Calculated properties

formula, space group, functional, remark, result
cubic HPd4, "Pm-3m, No. 221", r²SCAN, -, ρ_calc 11.34 g/cm^3; formation energy with respect to competing phases 28 meV/atom; energy of cohesion 3.77 eV/atom; DOS at the Fermi level 1.23 per eV per atom
cubic C2O6Ti(201) surface, "Pa-3, No. 205", r²SCAN, perhaps lowered by a distortion, surface formation energy 0.8 J m⁻²